Calculated properties

Formula  Symmetry  System  Theory  Remark  Result
aqueous cleavage of the Si-C bond of SiF-CH2 at a corner of the cage Si4(CH2)6, whose other corners bear H (a cluster model of SiC) by acid hydrolysis with H3O⁺  -  reactants plus 3 explicit H2O, etchant conc. 1 M, direct non-adduct route  PBE0-D3(BJ)/SMD//B3LYP-D4  this method missed its lab check; probably too high, as the hydronium must stay beside the bond  Δ‡G at 25 °C (greatest increase from the reactants or any preceding local minimum) 187.9 kJ/mol; log10(k_Eyring/s⁻¹) per bond at 25 °C with 1 mol/L etchant -20.1
β-Si₃N₄(0001) surface with 6.0 NH₂ groups and 6.0 NH groups per nm²  -  etch step (*N)2(*NH)SiCl + HF(g) → (*N)2(*NH)SiF + HCl(g) (HF replacing Cl), computational cell spanning 1.50 nm² in the surface plane  RPBE//r2SCAN+rVV10  r2SCAN+rVV10 missed its lab check on barriers  ΔE‡ relative to the adsorbed reactants 1.31 eV; energy of the transition state with respect to the infinitely separated reactants 1.05 eV; backward barrier from the surface-bound products 1.80 eV
GaN  -  Hᵢ-Ca(Ga) associate, charge state 0, Cs symmetry  RPBE at r2SCAN's lattice  -  H-N bond distance at the defect site 1.025 angstrom; H···A distance (A = nearest acceptor faced by the defect H, here N) 2.169 angstrom
SiO₂/4H-SiC(112̄0) interface  -  Si atom (bonded to 4 O at 1.61 to 1.62 Å; 3.6 Å from the defect's centre; 3.3 Å into the amorphous SiO2 from the interface) at interstitial C (charge 0; 4.7 Å into the amorphous SiO2 from the interface) in a stack  r2SCAN ΔSCF on HSE06 geometries  atoms' shifts narrowly missed their lab check; one small model of the interface; the frozen core made Si's shifts 12% too large in test molecules  Si 2p binding energy shift with respect to the same atom without the defect 0.07 eV
ordered Hf₀.₅Zr₀.₅O₂  No. 7  Hᵢ defect, total spin moment of 1 μB in the 0 charge state and 0 μB in the -1 charge state  HISS  one charge is never the lowest (negative U); a lower electronic state was found; the host also self-traps holes; such barriers missed their lab check, and real ones can be far lower  nonradiative hole capture barrier in the Marcus approximation, charge state -1 before capture 0.01 eV
two-atom system of uncharged Cu and Cs in free space  -  collision: head-on, energy: CM frame, electronic state: lowest found  scalar-relativistic r2SCAN  not checked against measurements  r_min at 1000 eV 0.642 angstrom; r_min at 3000 eV 0.4587 angstrom
amorphous InGaZnO4 of low density (4.75 g/cm³)  -  Zn atom (bonded to 4 O at 1.90 to 2.10 Å), defect-free, quenched sample 2  r2SCAN with semicore states  such values missed their lab check; a learned potential made the glass  C_Q (e²qQ/h) of ⁶⁷Zn 34.6 MHz
AlPd(110) slab  No. 198  outer planes as cut: Pd/Pd/AlPd/Al at depths of 0.0/0.3/1.0/1.7 Å  rev-vdW-DF2  not checked against measurements  work function 4.73 eV
amorphous BN with sp² bonding  -  one HF molecule, most stable site in a single supercell, center 2.72 Å from the nearest unperturbed host atom, shortest guest–host distance d(H–N) = 1.74 Å  rev-vdW-DF2 on r2SCAN+rVV10 geometries  not checked against measurements; the glass is a bond-switching model; for the intact gas, which may also react with the glass  E_sol (vs. free gas, < 0 if bound) -0.73 eV
gas-phase reaction Sn(NMe2)4 + HF → SnF(NMe2)3 + HNMe2  -  -  transition-state theory on CCSD(T)//PBE0-D3(BJ)  not checked against measurements; the reactants first form a complex; the barrier from the reactants' complex may be much higher  decadic logarithm of the rate per molecule (s⁻¹) at T = 400 °C with 100 Pa of the co-reactant 6.7
near-interface O vacancy at Al₂O₃ on cation-terminated In₀.₅Ga₀.₅As(001)  -  0.8 Å into the amorphous Al2O3 from interface 2, the lower cation-terminated (001) face of In0.5Ga0.5As against Al2O3, at a site bonded to 1 Al + 1 Ga + 1 In  r²SCAN  one site in one model; a metastable level in HSE06; includes a wider rearrangement of the stack; a lower structure may be missing; the same calculation in HSE06 missed its lab check  trap energy ET − EV for the +2/+1 transition, with respect to the In₀.₅Ga₀.₅As valence band 0.04 eV
dissociation of cyclo[CH₂CH₂CH₂CH₂CH₂CH₂CHCH]* into cyclo[CH₂CH₂CH₂CHCH₂CH₂CHCH]* and H* on the Si-terminated IrSi(011) surface (axes b < a < c)  -  -  RPBE//rev-vdW-DF2  -  forward activation barrier from the adsorbed reactant 2.20 eV; transition-state energy relative to the gas-phase reactant 2.09 eV
bilayer of WSSe (S-W-Se from the bottom) in AbA CaC stacking  -  stacking order: bottom → top, anions: uppercase  optB86b-vdW  not checked against measurements; sensitive to the choice of valence shells  stacking energy relative to AbA BcB 6.95 meV per unit cell; d_int (distance between the layers' facing atomic planes) 3.159 angstrom
clean Si-Co-Si trilayer-terminated CoSi₂(111)  -  Cl atom (in BCl2; bonded to B) of reacted BCl3 (split into BCl2 (on Co and Si) and Cl (on Co and Si)), surface concentration Γ = 0.91 nm⁻²  r2SCAN ΔSCF on r2SCAN+rVV10 geometries  not checked against measurements; other products may be lower  Cl 2p3/2 BE shift (after adding the work function of the surface without adsorbates, reference: Cl attached to B in BCl₃ vapor) -2.60 eV; initial-state contribution to the chlorine 2p3/2 chemical shift from chlorine bonded to boron in BCl₃ vapour, corrected by adding the adsorbate-free substrate's work function 0.05 eV; final-state effect on the Cl 2p3/2 core-electron binding energy shift from Cl bonded to B in gaseous BCl₃, with energy scales aligned by adding the adsorbate-free surface's work function -2.65 eV
RuSi  No. 221  freestanding 0.73-nm-thick (100)-oriented thin film, 5 atomic planes thick, silicon outermost on each side  PBEsol on rescaled r2SCAN geometries  -  largest local magnetic moment on any atom 0.12 μB; minimum local magnetic moment (negative if antiparallel to the largest) 0.00 μB; summed site magnetic moments Σm_i per 5-atom cell 0.42 μB
Al–Me-amd bond scission in Al(Me-amd)I2* to AlI₂* + Me-amd* on the Al/Sc-terminated Al₃Sc(111) slab  -  Me-amd: N,N'-dimethylacetamidinate  harmonic transition-state theory on RPBE//rev-vdW-DF2  an adsorbate has partly split; DFT didn't follow the whole path  log10 of the forward rate coefficient in s⁻¹ at 200 °C -0.6; log10 of the forward rate coefficient in s⁻¹ at 300 °C 1.5; log10 of the forward rate coefficient in s⁻¹ at 400 °C 3.0
*CH₃CHCH₂ → *CH₂CHCH₂ + *H on the Al/Ni-terminated NiAl(110) facet  -  -  harmonic transition-state theory on RPBE//rev-vdW-DF2  -  log10 kb (s⁻¹ per site, unit coverages) at 300 °C 7.0; log10 of the reactive uptake coefficient per gas-surface collision at T = 300 °C -16.1
hexafluorobutadiene adsorbed on α-quartz SiO2(0001) with 9.7 geminal silanols per nm²  -  molecular adsorption, coverage 0.70 nm⁻²  RPBE-D3//r2SCAN+rVV10  the same calculation in r2SCAN+rVV10 missed its lab check  adsorption energy E_ads (negative = exothermic) -0.27 eV
fluorinated beta-Ga₂O₃(010), 11.6 F/nm²  -  ligand transfer F* + GeCl4 → Cl* + GeFCl3, which hands Cl to a top Ga atom (originally bonded to 3 F and 2 O), simulation cell with a 1.37 nm² cross-section parallel to the surface  HSE06-D3(BJ)//r2SCAN+rVV10  r2SCAN+rVV10 missed its lab check on barriers; the surface is metastable, as it has a lower form  intrinsic barrier from the adsorbed state 0.49 eV; ETS − E_separated reactants -0.30 eV; backward barrier from the adsorbed product state 0.29 eV
*N₂H₄ → *NH₂NH + *H on NH*-precovered Ir(111), 3.9 NH* nm⁻²  -  1.03 nm² of surface per periodic cell  optB88-vdW//rev-vdW-DF2  not checked against measurements; the layer has a lower arrangement that the search missed; the search may have missed a lower arrangement of the layer  reaction energy relative to isolated adsorbed species, without coadsorbate interactions 0.17 eV
CdTe  No. 216  intrinsic stacking fault (ISF) on (111), ε⊥ = −3% (tension positive), energies as enthalpies at the resulting constant normal stress  LDA on r2SCAN geometries  -  −eΔφ across the fault, going toward the cation face (φ = electrostatic potential) 0.006 eV
ZrB₂  No. 191  tungsten diffusing by the vacancy mechanism, substitutional on the Zr site, paired with V_Zr  PBEsol on r2SCAN geometries  the same calculation in r2SCAN missed its lab check; may not be converged with the cell's size  extrinsic diffusion activation energy (fixed vacancy concentration) 6.37 eV
layered hexagonal (held flat) AlN with Y on 41.7% of the cation sites  -  stress-free, one quasi-random Al28Y20N48 cell  r²SCAN  not checked against measurements  energy relative to the wurtzite phase 162.6 meV per formula unit
clean Ru(0001)  -  C atom (in C6H14NSi; bonded to 3 H and C; one of 4 alike) of reacted SiH3(NiPr2) (split into C6H14NSi (on Ru) and 3 × H (on Ru)), surface concentration Γ = 0.99 nm⁻²  r2SCAN on r2SCAN+rVV10 geometries  other products may be lower  initial-state Bader charge of C (no core hole) 0.02 e; peak-to-peak variation of the initial-state carbon 1s shift among like atoms 0.11 eV